First-principles data

compound; symmetry; case; measured; method; remark; result
Nb8C3N5; Amm2; +2.25% uniaxial strain along [010], other dimensions held; -; AM05; -; density of states within about 0.4 eV of the Fermi energy 0.440 states/eV per atom
Hf2Ti6CN3; C2/m; -4.5% uniaxial deformation along [100]; -; PBEsol; -; "density of states within about 0.4 eV of the Fermi energy 0.555 states/eV per atom; E_strained − E_unstrained 19.14 meV atom⁻¹; uniaxial stress (tension positive) -10.38 GPa"
PtNi7Ge7Si; Cm; -; -; r2SCAN; -; density of states within about 0.4 eV of the Fermi energy 0.295 states/eV per atom
Y3Sc2InP6; P3m1; -; -; WC; -; density of states within about 0.4 eV of the Fermi energy 0.174 states/eV per atom
HfZrSi4; Pmma; +0.5% biaxial strain in the (010) plane; -; PBEsol; -; density of states within about 0.4 eV of the Fermi energy 0.251 states/eV per atom
Pt3In2; P6_3/mmc; -; -; PBEsol; doubtful; density of states within about 0.4 eV of the Fermi energy 0.208 states/eV per atom
CoNi; R-3m; -; CoNi (Fm-3m): ordered moment = 1.8 μB (for Co, neutron diffraction); LDA; -; "density of states within about 0.4 eV of the Fermi energy 1.182 states/eV per atom; spin polarization ratio near the Fermi energy -66.66 %; maximum local spin moment 1.650 μB"
La2Pd2ZnSn; Pc; -; -; r2SCAN; -; density of states within about 0.4 eV of the Fermi energy 0.615 states/eV per atom
V2TaMoO8; Cmmm; -2.25% uniaxial strain along [100], other dimensions held; -; PBE; -; "density of states within about 0.4 eV of the Fermi energy 0.491 states/eV per atom; spin polarization ratio near the Fermi energy 73.63 %; maximum local spin moment 1.517 μB; E_strained − E_unstrained 10.07 meV atom⁻¹; uniaxial stress (tension positive) -12.66 GPa"
In10GaSn; C2; +2.4% (001) biaxial strain; -; r2SCAN; -; density of states within about 0.4 eV of the Fermi energy 0.479 states/eV per atom
Ti8N5; P-4m2; -; -; LDA; -; density of states within about 0.4 eV of the Fermi energy 0.572 states/eV per atom
CuZn2O3; C2; -; -; WC; -; "density of states within about 0.4 eV of the Fermi energy 0.558 states/eV per atom; maximum local spin moment 0.001 μB"
W5GeSi9; Fmm2; -2.4% uniaxial deformation along [010]; -; PBE; doubtful: the average over energy may be far from the value at the Fermi level itself, and can even change the other way; density of states within about 0.4 eV of the Fermi energy 0.154 states/eV per atom
Ti2C; Fd-3m; -; -; r2SCAN; -; "density of states within about 0.4 eV of the Fermi energy 0.491 states/eV per atom; Hill shear modulus 81.46 GPa; Hill-averaged Young's modulus 206.7 GPa; second-order elastic constant C11 205.8 GPa; second-order elastic constant C12 120.5 GPa; second-order elastic constant C44 125.4 GPa"
TiCoSi; Pnma; -; -; PBEsol; doubtful: the average over energy may be far from the value at the Fermi level itself, and can even change the other way; density of states within about 0.4 eV of the Fermi energy 0.768 states/eV per atom
SnGeC12; R3m; -; -; PBEsol; -; density of states within about 0.4 eV of the Fermi energy 0.104 states/eV per atom
Hf7CN6; R-3m; +1% (0001) biaxial strain; -; vdW-DF; -; density of states within about 0.4 eV of the Fermi energy 0.287 states/eV per atom
FePt3; P4/mmm; +1.5% (001) biaxial strain; unstrained FePt3 (Cu3Au type, Pm-3m): ordered moment = 3.3 μB (for Fe, 0 K, saturation moment); PBE; -; "density of states within about 0.4 eV of the Fermi energy 0.951 states/eV per atom; maximum local spin moment 3.263 μB"
Pb4Te3S; Cmmm; -; -; WC; -; density of states within about 0.4 eV of the Fermi energy 0.317 states/eV per atom
TaVSe5; Pmc21; -; -; LDA; -; "density of states within about 0.4 eV of the Fermi energy 0.539 states/eV per atom; spin polarization ratio near the Fermi energy 27.85 %; maximum local spin moment 1.065 μB"
Fe5CoB6; Amm2; +2.4% (100) biaxial strain; -; PBE; -; "density of states within about 0.4 eV of the Fermi energy 0.737 states/eV per atom; spin polarization ratio near the Fermi energy -41.04 %; maximum local spin moment 1.606 μB; avg. in-plane stress (+ = tension) 7.965 GPa"
HfTi2W3N6; P3m1; +1% (0001) biaxial strain; -; PBE; -; density of states within about 0.4 eV of the Fermi energy 0.391 states/eV per atom
Lu2Ni3Si5; Ibam; +1% uniaxial strain along [010]; -; PBE; -; "density of states within about 0.4 eV of the Fermi energy 0.276 states/eV per atom; E_strained − E_unstrained 0.675 meV atom⁻¹; uniaxial stress (tension positive) 1.471 GPa"
Li2Zn2GaSb; Pm; -3.6% (001) biaxial strain; -; r2SCAN+rVV10; -; density of states within about 0.4 eV of the Fermi energy 0.138 states/eV per atom
WTaS3Se; Pm; -; -; PBE+D3(BJ); -; density of states within about 0.4 eV of the Fermi energy 0.420 states/eV per atom
AlB2As3; P-6m2; P = 8 GPa; -; PBE+D3(BJ); -; density of states within about 0.4 eV of the Fermi energy 0.262 states/eV per atom
Li7Pb2; Cmmm; +1.5% uniaxial deformation along [100]; -; vdW-DF-C09; -; density of states within about 0.4 eV of the Fermi energy 0.204 states/eV per atom
PbSi7C4Ge4; P3m1; -; -; GFN1-xTB (tight binding); -; density of states within about 0.4 eV of the Fermi energy 0.301 states/eV per atom
Pt5Pd3Si8; Pm; P = 1.5 GPa; -; PBE; -; density of states within about 0.4 eV of the Fermi energy 0.252 states/eV per atom
Nb2AsP; Cm; -; -; PBE; -; density of states within about 0.4 eV of the Fermi energy 0.288 states/eV per atom
TlFeO3; R-3c; -; -; LDA; -; "density of states within about 0.4 eV of the Fermi energy 0.510 states/eV per atom; spin polarization ratio near the Fermi energy -42.43 %; maximum local spin moment 3.060 μB"
WMoN2; P3m1; +3% (0001) biaxial strain; -; PBEsol; -; "density of states within about 0.4 eV of the Fermi energy 0.395 states/eV per atom; E_strained − E_unstrained 38.62 meV atom⁻¹; avg. in-plane stress (+ = tension) 19.85 GPa"